DFT results

According to PET-MAD-S 1.6 (machine-learned potential), ordered Hf0.4Zr0.6N (R-3m, no. 166) has a VRH shear modulus G of 131.7 GPa, a VRH Young's modulus of 327.3 GPa, a c11 of 377.3 GPa, a c12 of 111.1 GPa, a c13 of 147.6 GPa and a c33 of 339.5 GPa.

At the DFT (LDA) level, an isolated sheet of α-titanium nitride iodide (Pmmn, no. 59) (1-layer slab) (remark: doubtful: it includes the strain energy of another functional's geometry) shows a formation energy per atom of -1.55 eV atom⁻¹.

At the DFT-PBE level, a neutral sulfur self-interstitial in cadmium sulfide (I-4m2, no. 119) ((001) biaxial strain ε = +2%, 32-atom cell, Cd-rich limit) shows an energy of formation of 2.74 eV.

When SnO2 (cassiterite, P42/mnm) is measured, the formation enthalpy is -1.9956 eV/atom (298 K). At the DFT-PBEsol level, cubic tin dioxide (Pa-3, no. 205) shows a formation energy per atom of -1.70 eV atom⁻¹.